DFT results

Within PBEsol+D3, Mg4S2I3Br in No. 8 is found to have a calculated smallest direct gap of 2.338 eV.
Within rev-vdW-DF2, C10H16N4O4 in No. 14 (at 3 GPa) is found to have a calculated smallest direct gap of 3.093 eV.
Cu2BiSbS2Cl4 in Amm2 was studied in AM05, where its calculated smallest direct gap equals 0.499 eV.
Within r2SCAN+D3(BJ), WMo3S7Te in No. 156 is found to have a calculated smallest direct gap of 1.099 eV.
Sr3MnN3 in No. 63 was studied in HSE06, where its calculated smallest direct gap equals 1.727 eV and its largest spin moment on one atom equals 2.076 μB.
Within HSE06, orthorhombic cesium lead bromide in No. 62 (+2% [001] uniaxial strain, lateral dimensions fixed) is found to have a calculated smallest direct gap of 3.895 eV.
SbGa3Se6 in No. 11 was studied in HSE06+D3(BJ), where its calculated smallest direct gap equals 1.531 eV.
GeSiCSn in No. 24 (-1% [010] uniaxial strain) was studied in GW (G0W0@r2SCAN), where its calculated smallest direct gap equals 1.184 eV.
Cs2AlInC4O12 in No. 2 (lattice parameters set to Cs2AlGaC4O12 values) was studied in GW (G0W0@HSE06), where its calculated smallest direct gap equals 7.566 eV.
CaMg2AsSb in No. 156 was studied in r2SCANh, where its calculated smallest direct gap equals 2.024 eV.
Within HSE06, K2ZnCdAs2 in P-4m2 is found to have a calculated smallest direct gap of 0.844 eV.
O3-NaCoO2 in R-3m (+1% uniaxial strain along [1-100], other dimensions held) was studied in HSE03, where its calculated smallest direct gap equals 3.906 eV.
Within HSE06, Mg3Cd2ZnTe6 in No. 115 (+1.5% [001] uniaxial strain, lateral dimensions fixed) is found to have a calculated smallest direct gap of 2.266 eV, an energy relative to the unstrained cell of 1.033 meV/atom and a uniaxial stress, positive in tension of 0.774 GPa.
Ba3In2As2P2 in No. 8 was studied in GW (G0W0@r2SCAN), where its calculated smallest direct gap equals 0.990 eV.
In the lab, ZnO (wurtzite, P63mc) shows a band gap of 3.37 eV. Within LDA+U, rocksalt zinc oxide in No. 225 is found to have a calculated smallest direct gap of 3.891 eV.
Within evGW0@r2SCAN, In2TeSe in P-3m1 is found to have a calculated smallest direct gap of 1.093 eV.